Calculated properties

Q: What does ωB97M-V//r²SCAN+rVV10 give for the reaction ZrBr4* → Zr vacancy + ZrBr4(g) at a top Zr atom (originally bonded to 6 F) on β-phase ZrF4(100) (1.54 nm² cell) (remark: not checked against measurements; a state may be metastable)?
A: The etch product desorption energy is 2.09 eV.